Calculated properties

crystal  space group  system  functional  remark  result
CsNaS  P-6m2  -  HSE  -  formation energy -1.06 eV/atom
Ba3Sc2O7  I4/mmm  -  r²SCAN  -  lowest optical phonon at the zone centre (negative if imaginary) 66.66 cm⁻¹
W2TaMo3  P2/m  -  HSE  doubtful: it includes the strain energy of another functional's geometry  formation energy -0.07 eV/atom
MgAl2Se3S  Cm  -  GGA-PBEsol  -  shear modulus (Hill average) 19.79 GPa; Young's modulus (Hill average) 51.43 GPa; highest zone-centre vibration of the computed cell 436.1 cm⁻¹; energy of mixing from MgAl2Se4 and MgAl2S4 in the P-42m structure 3.758 meV/atom; Poisson's ratio (Hill average) 0.299; longitudinal speed of sound in a polycrystal 4.484 km/s
GaSb3Se4Te2  R3m  biaxial ε_∥ = +1.6%, (0001) plane  HISS  -  computed smallest direct gap 0.717 eV
HfNbMo  Imma  -  GGA-PBEsol  without LO-TO splitting  highest zone-center phonon 329 cm-1
lutetium phosphate  P4/nbm  -  GGA-PBEsol  -  lowest optical phonon at the zone centre (negative if imaginary) 102.2 cm⁻¹
silver tungsten sulfide  I-42m  +3% axial strain along [100] at fixed cross-section  rVV10  -  energy relative to the unstrained cell 4.538 meV/atom; uniaxial stress, positive in tension 1.870 GPa
Ba2H2BrI  P4mm  -  HSE  -  computed band gap 4.00 eV
montroydite (mercuric oxide)  -  biaxial ε_∥ = -1%, (001) plane  PBEsol+D3(BJ)  doubtful: it relaxed to a cell whose proportions differ from the given one's by over 8%  energy relative to the unstrained cell 0.822 meV/atom; mean in-plane stress, positive in tension -0.916 GPa
WMo3Se8  P-6m2  -  GFN1-xTB (tight binding)  doubtful: it relaxed to a cell whose proportions differ from the given one's by over 8%  volume 19.7 Å³/atom
Mg6HgSe3Te4  R3m  -  HSE  -  volume 30.8 Å³/atom